* Co3RuO8 [Immm]: r²SCAN mass per unit volume 6.25 g/cm3, decomposition energy (negative if stable) -11 meV atom⁻¹, atomization energy per atom 4.76 eV per atom, total DOS at the Fermi energy 0.25 per eV per atom
* BiIn2GaS6 [P2_1/m, no. 11]: the Bethe-Salpeter equation (on r²SCAN's bands) BSE-calculated electron–hole binding energy of the lowest-lying spin-singlet exciton 0.114 eV, energy difference ΔE between the first non-dark singlet state and the lowest singlet state 11 meV
* K2NiF4-type Sr2MoO4: r²SCAN net magnetization 0.0 μ_B/atom
* ordered MgSnSb1.5P0.5 [C2, no. 5]: r²SCAN+rVV10 G 20 GPa, modulus of elasticity 53 GPa